{"compound": "TaPt5Al", "space_group": "P4/mmm", "system": "(001) surface", "method": "r²SCAN", "surface energy [J/m²]": 1.90}